Simulation summary

- orthorhombic K2C3O3N3H (Cmcm): DFT-r2SCAN hole effective mass along [001] 5.0 m₀, effective hole mass parallel to a 15 m₀, b-axis hole effective mass 20 m₀
- low-temperature clinopyroxene LiVSi2O6: r²SCAN+U hole effective mass along [001] 7.5 m₀
- monoclinic K3Sr2UTe6 (C2/m): r²SCAN+rVV10 hole effective mass mh* at 7° from [100] 2.5 m₀, b-axis hole effective mass 4.0 m₀, mh at 7° to the (001) plane normal 9.8 m₀
- Li2PbO3 (C2/c): DFT-r2SCAN hole band mass in a direction inclined at 8° to [001] 1.9 m₀, effective mass of holes at 8° to the bc-plane normal 3.5 m₀, b-axis hole effective mass 4.6 m₀
- hexagonal CeHCl2 (P6_3/mmc): r²SCAN+rVV10 hole eff. mass (ab plane) 30 m₀
- monoclinic CdBeTe2 (Cm): r²SCAN+rVV10 b-axis hole effective mass 0.17 m₀, mh at 25° to the (001) plane normal 0.62 m₀, m*h (∥ [10−1]) 4.2 m₀
- orthorhombic LiInTeS4 (Imma): DFT-r2SCAN hole effective mass along [001] 0.45 m₀, effective hole mass parallel to a 1.8 m₀, b-axis hole effective mass 2.6 m₀
- monoclinic Na3CeU2N6 (C2/m): DFT-r2SCAN m*h (21° off [10−1]) 17 m₀, b-axis hole effective mass 41 m₀
- triclinic CsAg2SnCl8 (P-1): r²SCAN+rVV10 effective mass of holes at 7° to the b-axis 0.50 m₀, m*h (11° off [10−1]) 6.8 m₀
- Ca3PuN4 (P2/c): DFT-r2SCAN hole effective mass along [001] 8.3 m₀
- C15H15BF4N2 (P21): r²SCAN+rVV10 effective hole mass parallel to a 2.3 m₀, b-axis hole effective mass 11 m₀, effective hole mass along the ab-plane normal 41 m₀
- triclinic Li6Pt2O7 (P-1): DFT-r2SCAN effective mass of holes at 9° to the bc-plane normal 3.2 m₀, m*h (9° off [011]) 7.5 m₀, m*h (11° off [01−1]) 9.2 m₀
- C14H12Br2S3 (P21212): r²SCAN+rVV10 hole effective mass along [001] 2.6 m₀, b-axis hole effective mass 36 m₀, effective hole mass parallel to a 48 m₀
- Sr2Sb2O7 weberite: DFT-r2SCAN hole effective mass along [001] 1.3 m₀, b-axis hole effective mass 1.8 m₀, effective hole mass parallel to a 6.4 m₀
- rhombohedral Ca4MnF10 (R-3m): r²SCAN+U hole eff. mass (ab plane) 3.4 m₀
- monoclinic InIr2O6 (P2_1/m): DFT-r2SCAN m*h (9° off [10−1]) 2.3 m₀, b-axis hole effective mass 3.9 m₀, m*h (11° off [101]) 4.2 m₀
- triclinic C12H14Cl4N2O2U (P-1): r²SCAN+rVV10 m*h (25° off [1−10]) 2.8 m₀, effective mass of holes at 17° to the b-axis 9.2 m₀, mh at 5° to the (001) plane normal 13 m₀
- monoclinic BaNpO2(PO4)·H2O (P2_1/c): DFT-r2SCAN b-axis hole effective mass 45 m₀
- monoclinic Rb2KNpS4 (P2/m): r²SCAN+rVV10 b-axis hole effective mass 1.2 m₀, m*h (∥ [101]) 47 m₀
- monoclinic C13H16O3Si (Cc): r²SCAN+rVV10 hole effective mass mh* at 3° from [100] 13 m₀, mh at 3° to the (001) plane normal 35 m₀, b-axis hole effective mass 45 m₀
- monoclinic C10H12N4O3 (P2_1): r²SCAN+rVV10 b-axis hole effective mass 11 m₀, m*h (22° off [10−1]) 18 m₀, m*h (6° off [101]) 22 m₀
- triclinic BaSr2CrF8 (P-1): r²SCAN+U hole effective mass mh* at 2° from [100] 9.0 m₀
- triclinic C4H4O3N2 (P-1): r²SCAN+rVV10 effective mass of holes at 13° to the b-axis 3.1 m₀, m*h (27° off [10−1]) 9.2 m₀, m*h (16° off [101]) 12 m₀
- monoclinic Na3PaGe2S6 (C2/m): DFT-r2SCAN effective hole mass parallel to a 0.59 m₀, b-axis hole effective mass 0.68 m₀, effective hole mass along the ab-plane normal 11 m₀
- monoclinic Na2MnO2 (C2/c): r²SCAN+U effective mass of holes at 4° to the bc-plane normal 11 m₀, hole band mass in a direction inclined at 4° to [001] 37 m₀
- Ba2Cu2UTe5 (C2/m): r²SCAN+rVV10 b-axis hole effective mass 0.42 m₀, hole effective mass mh* at 12° from [100] 0.97 m₀, mh at 12° to the (001) plane normal 2.6 m₀
- tetragonal ordered Cs0.5Na0.5TlBr4 (I-4): r²SCAN+rVV10 hole eff. mass (ab plane) 3.0 m₀, hole effective mass along [001] 36 m₀
- monoclinic Tl3U2NpTe6 (C2/m): r²SCAN+rVV10 b-axis hole effective mass 0.42 m₀, effective hole mass parallel to a 0.56 m₀
- rhombohedral Na6SeO6 (R-3): DFT-r2SCAN hole eff. mass (ab plane) 16 m₀, hole effective mass along [001] 27 m₀
- tetragonal CeOCl (P4/nmm): r²SCAN+U hole eff. mass (ab plane) 8.3 m₀
- C16H16O5S (P-1): r²SCAN+rVV10 m*h (2° off [10−1]) 5.2 m₀, m*h (11° off [101]) 42 m₀
- monoclinic C2H8N5O3P (P2_1/c): r²SCAN+rVV10 effective hole mass along the ab-plane normal 1.6 m₀, b-axis hole effective mass 5.1 m₀, effective hole mass parallel to a 6.7 m₀